First-principles data

Within DFT (PBEsol), SnAl (P6̄m2) is found to have an E_f of 0.11 eV per atom. Within DFT-LDA, MoPtO₄ (P1̄) (remark: doubtful: it includes the strain energy of another functional's geometry) is found to have an E_f of -1.59 eV per atom. Within vdW-DF3-opt2, ZnHf4In5 (P4/mmm) is found to have an E_f of -0.09 eV per atom. Within DFT-LDA, ZrHf₂N₂ (R3m) is found to have an E_f of -1.84 eV per atom. SrPbSbBr (R3m) was studied in rev-vdW-DF2, where its E_f equals -1.15 eV per atom. SnCdK₂Br₆ (R3) was studied in r2SCAN meta-GGA, where its E_f equals -1.46 eV per atom. VNb₂TaN₄ (Pmm2) was studied in LAK, where its E_f equals -1.25 eV per atom. Ni₈Co₂MnFe (P3̄1m) was studied in DFT (PBEsol), where its E_f equals -0.01 eV per atom. Within HSE06 hybrid DFT, ZnAuAgSiTe₄ (I4̄) is found to have an E_f of -0.23 eV per atom. Within DFT (PBEsol), Ge₂SnSi₃C₆ (P1) is found to have an E_f of 0.49 eV per atom. Ni₁₂MnFe₃ (P4/mmm) was studied in r2SCAN+rVV10, where its E_f equals -0.16 eV per atom. LaPt2P (Cmmm) was studied in MS0, where its E_f equals -1.08 eV per atom.